Rb2Sn2O3 in R-3m, p-type transport by HSE06+SOC → thermopower S with 1e+18 carriers/cm³ at 600 K 413 uV/K, thermopower S with 1e+19 carriers/cm³ at 600 K 223 uV/K, thermopower S with 1e+20 carriers/cm³ at 600 K 80 uV/K
high-BaSi2O5, electrons in the conduction band by r2SCAN+SOC → thermopower S with 1e+18 carriers/cm³ at 600 K -491 uV/K, thermopower S with 1e+19 carriers/cm³ at 600 K -295 uV/K, thermopower S with 1e+20 carriers/cm³ at 600 K -122 uV/K
ordered BeTe0.5Se0.5 in I-42d, p-type transport by HSE06+SOC → thermopower S with 1e+18 carriers/cm³ at 600 K 570 uV/K, thermopower S with 1e+19 carriers/cm³ at 600 K 374 uV/K, thermopower S with 1e+20 carriers/cm³ at 600 K 194 uV/K, thermopower S with 1e+21 carriers/cm³ at 600 K 71 uV/K
BaIr4S8 in C2/m, p-type transport by r2SCAN+SOC (remark: The undoped crystal's own electrons and holes change the coefficient by 10 μV/K or more up to 10¹⁹ per cm³ at 900 K, and the second set's often at heavier doping and lower temperature too. Those values hang on the gap, and on giving electrons and holes the same relaxation time. r2SCAN usually makes a gap too narrow. HSE06 gives these bands a gap of 1.61 eV) → thermopower S with 1e+18 carriers/cm³ at 600 K 742 uV/K, thermopower S with 1e+19 carriers/cm³ at 600 K 545 uV/K, thermopower S with 1e+20 carriers/cm³ at 600 K 348 uV/K, thermopower S with 1e+21 carriers/cm³ at 600 K 156 uV/K
BaSi7N10 in Pc, p-type transport by r2SCAN+SOC → thermopower S with 1e+18 carriers/cm³ at 600 K 733 uV/K, thermopower S with 1e+19 carriers/cm³ at 600 K 535 uV/K, thermopower S with 1e+20 carriers/cm³ at 600 K 337 uV/K, thermopower S with 1e+21 carriers/cm³ at 600 K 143 uV/K
ZnWN2 in P6_3mc, electrons in the conduction band by r2SCAN+SOC (remark: The undoped crystal's own electrons and holes change the coefficient by 10 μV/K or more up to 10²⁰ per cm³ at 300 K, up to 10²⁰ at 600 K and up to 10²⁰ at 900 K, and the second set's often at heavier doping and lower temperature too. Those values hang on the overlap, and on giving electrons and holes the same relaxation time. r2SCAN can close a real gap. HSE06 gives these bands a gap of 0.35 eV) → thermopower S with 1e+18 carriers/cm³ at 600 K -81 uV/K, thermopower S with 1e+19 carriers/cm³ at 600 K -92 uV/K, thermopower S with 1e+20 carriers/cm³ at 600 K -149 uV/K, thermopower S with 1e+21 carriers/cm³ at 600 K -89 uV/K
defect chalcopyrite HgGa2S4 in I-4, p-type transport by r2SCAN+SOC → thermopower S with 1e+18 carriers/cm³ at 600 K 774 uV/K, thermopower S with 1e+19 carriers/cm³ at 600 K 576 uV/K, thermopower S with 1e+20 carriers/cm³ at 600 K 379 uV/K, thermopower S with 1e+21 carriers/cm³ at 600 K 188 uV/K
Ge2TeS2 in Cc, p-type transport by r2SCAN+SOC → thermopower S with 1e+18 carriers/cm³ at 600 K 666 uV/K, thermopower S with 1e+19 carriers/cm³ at 600 K 469 uV/K, thermopower S with 1e+20 carriers/cm³ at 600 K 277 uV/K, thermopower S with 1e+21 carriers/cm³ at 600 K 110 uV/K
Zr2NiP2 in P6_3/mmc, p-type transport by HSE06+SOC → thermopower S with 1e+18 carriers/cm³ at 600 K -16 uV/K, thermopower S with 1e+19 carriers/cm³ at 600 K -16 uV/K, thermopower S with 1e+20 carriers/cm³ at 600 K -14 uV/K, thermopower S with 1e+21 carriers/cm³ at 600 K 0 uV/K
orthorhombic K3SbS4, electrons in the conduction band by HSE06+SOC → thermopower S with 1e+18 carriers/cm³ at 600 K -613 uV/K, thermopower S with 1e+19 carriers/cm³ at 600 K -416 uV/K, thermopower S with 1e+20 carriers/cm³ at 600 K -229 uV/K, thermopower S with 1e+21 carriers/cm³ at 600 K -74 uV/K
Bi2PdO4 in P4/ncc, holes by HSE06+SOC → thermopower S with 1e+18 carriers/cm³ at 600 K 727 uV/K, thermopower S with 1e+19 carriers/cm³ at 600 K 528 uV/K, thermopower S with 1e+20 carriers/cm³ at 600 K 328 uV/K, thermopower S with 1e+21 carriers/cm³ at 600 K 116 uV/K
Ca5Ge2N6 in C2/c, p-type transport by r2SCAN+SOC → thermopower S with 1e+18 carriers/cm³ at 600 K 698 uV/K, thermopower S with 1e+19 carriers/cm³ at 600 K 500 uV/K, thermopower S with 1e+20 carriers/cm³ at 600 K 303 uV/K, thermopower S with 1e+21 carriers/cm³ at 600 K 120 uV/K
Ba2HfSnO6 in Fm-3m, p-type transport by HSE06+SOC → thermopower S with 1e+18 carriers/cm³ at 600 K 807 uV/K, thermopower S with 1e+19 carriers/cm³ at 600 K 608 uV/K, thermopower S with 1e+20 carriers/cm³ at 600 K 410 uV/K, thermopower S with 1e+21 carriers/cm³ at 600 K 214 uV/K
La2SiO4(CO3) in P-1, p-type transport by HSE06+SOC → thermopower S with 1e+18 carriers/cm³ at 600 K 714 uV/K, thermopower S with 1e+19 carriers/cm³ at 600 K 515 uV/K, thermopower S with 1e+20 carriers/cm³ at 600 K 318 uV/K, thermopower S with 1e+21 carriers/cm³ at 600 K 131 uV/K
WAl5 in P6_322, p-type transport by HSE06+SOC → thermopower S with 1e+18 carriers/cm³ at 600 K 0 uV/K, thermopower S with 1e+19 carriers/cm³ at 600 K 0 uV/K, thermopower S with 1e+20 carriers/cm³ at 600 K 0 uV/K, thermopower S with 1e+21 carriers/cm³ at 600 K 0 uV/K
orthorhombic perovskite CaTiO3, p-type transport by r2SCAN+SOC → thermopower S with 1e+18 carriers/cm³ at 600 K 868 uV/K, thermopower S with 1e+19 carriers/cm³ at 600 K 670 uV/K, thermopower S with 1e+20 carriers/cm³ at 600 K 472 uV/K, thermopower S with 1e+21 carriers/cm³ at 600 K 276 uV/K
Ba2ZnSbP in P2_1/m, electrons in the conduction band by r2SCAN+SOC (remark: The undoped crystal's own electrons and holes change the coefficient by 10 μV/K or more up to 10¹⁸ per cm³ at 600 K and up to 10¹⁹ at 900 K, and the second set's often at heavier doping and lower temperature too. Those values, of which some even have their sign reversed, hang on the gap, and on giving electrons and holes the same relaxation time. r2SCAN usually makes a gap too narrow. HSE06 gives these bands a gap of 0.92 eV) → thermopower S with 1e+18 carriers/cm³ at 600 K -591 uV/K, thermopower S with 1e+19 carriers/cm³ at 600 K -463 uV/K, thermopower S with 1e+20 carriers/cm³ at 600 K -269 uV/K, thermopower S with 1e+21 carriers/cm³ at 600 K -95 uV/K
Ba2LaSbO6 in R-3, p-type transport by HSE06+SOC → thermopower S with 1e+18 carriers/cm³ at 600 K 841 uV/K, thermopower S with 1e+19 carriers/cm³ at 600 K 642 uV/K, thermopower S with 1e+20 carriers/cm³ at 600 K 444 uV/K, thermopower S with 1e+21 carriers/cm³ at 600 K 245 uV/K
ordered GeSe0.25S0.75 in Pm, electrons in the conduction band by r2SCAN+SOC (remark: The undoped crystal's own electrons and holes change the coefficient by 10 μV/K or more up to 10¹⁸ per cm³ at 900 K, and the second set's often at heavier doping and lower temperature too. Those values hang on the gap, and on giving electrons and holes the same relaxation time. r2SCAN usually makes a gap too narrow. HSE06 gives these bands a gap of 1.05 eV) → thermopower S with 1e+18 carriers/cm³ at 600 K -546 uV/K, thermopower S with 1e+19 carriers/cm³ at 600 K -350 uV/K, thermopower S with 1e+20 carriers/cm³ at 600 K -165 uV/K, thermopower S with 1e+21 carriers/cm³ at 600 K -74 uV/K
Zn2GaO2N in Cmc2_1, electrons in the conduction band by HSE06+SOC → thermopower S with 1e+18 carriers/cm³ at 600 K -392 uV/K, thermopower S with 1e+19 carriers/cm³ at 600 K -203 uV/K, thermopower S with 1e+20 carriers/cm³ at 600 K -66 uV/K
Rb2PtTe2 in Immm, electrons in the conduction band by HSE06+SOC → thermopower S with 1e+18 carriers/cm³ at 600 K -649 uV/K, thermopower S with 1e+19 carriers/cm³ at 600 K -450 uV/K, thermopower S with 1e+20 carriers/cm³ at 600 K -254 uV/K, thermopower S with 1e+21 carriers/cm³ at 600 K -74 uV/K
Bi2AsS2 in C2/m, p-type transport by r2SCAN+SOC (remark: The undoped crystal's own electrons and holes change the coefficient by 10 μV/K or more up to 10¹⁹ per cm³ at 300 K, up to 10¹⁹ at 600 K and up to 10²⁰ at 900 K, and the second set's often at heavier doping and lower temperature too. Those values, of which some even have their sign reversed, hang on the gap, and on giving electrons and holes the same relaxation time. r2SCAN usually makes a gap too narrow. HSE06 gives these bands a gap of 0.12 eV) → thermopower S with 1e+18 carriers/cm³ at 600 K -28 uV/K, thermopower S with 1e+19 carriers/cm³ at 600 K 23 uV/K, thermopower S with 1e+20 carriers/cm³ at 600 K 92 uV/K
ZnGaPS in R3m, p-type transport by HSE06+SOC → thermopower S with 1e+18 carriers/cm³ at 600 K 591 uV/K, thermopower S with 1e+19 carriers/cm³ at 600 K 395 uV/K, thermopower S with 1e+20 carriers/cm³ at 600 K 212 uV/K, thermopower S with 1e+21 carriers/cm³ at 600 K 79 uV/K
WMo2S6 in P3m1, holes by r2SCAN+SOC (remark: The undoped crystal's own electrons and holes change the coefficient by 10 μV/K or more up to 10¹⁸ per cm³ at 900 K, and the second set's often at heavier doping and lower temperature too. Those values hang on the gap, and on giving electrons and holes the same relaxation time. r2SCAN usually makes a gap too narrow. HSE06 gives these bands a gap of 1.45 eV) → thermopower S with 1e+18 carriers/cm³ at 600 K 547 uV/K, thermopower S with 1e+19 carriers/cm³ at 600 K 350 uV/K, thermopower S with 1e+20 carriers/cm³ at 600 K 167 uV/K, thermopower S with 1e+21 carriers/cm³ at 600 K 55 uV/K